Si(100)-(2×1), with one NH2 and one H on each dimer, and every NH2 on the same side of the row, etch step (*Si)2(*SiH)Si(NH2) + H2O(g) + H2O(g) → (*Si)2(*SiH)Si(OH) + H2O(g) + NH3(g) (H2O replacing NH2, with a second H2O as the proton's relay), 1.18 nm² cell by rev-vdW-DF2//r2SCAN+rVV10 (remark: r2SCAN+rVV10 missed its lab check on barriers) => activation barrier (from the adsorbed state) 0.83 eV, transition-state energy (relative to the separated reactants) -0.27 eV, reverse barrier (from the adsorbed products) 0.75 eV
amorphous SiO$_{2}$ with a surface OH concentration of 4.1 per nm², reaction O-H* + SiH3(NSi2H6) → O-SiH3* + disilazane (first ligand exchange), cell cross-section 1.45 nm² parallel to the surface by HSE06-D3(BJ)//r2SCAN+rVV10 (remark: r2SCAN+rVV10 missed its lab check on barriers; one patch of a glass that a learned potential made) => activation barrier (from the adsorbed state) 0.72 eV, transition-state energy (relative to the separated reactants) -0.16 eV, reverse barrier (from the adsorbed products) 0.97 eV, overall barrier (largest rise from any state to a later one, desorption included) 0.72 eV